Simulation summary

Ce2Co2Si3Ge3 (No. 5); SOGGA11; ΔH_mix relative to CeCoGe3 (I4mm) and CeCoSi3 (I4mm) -1.216 meV per atom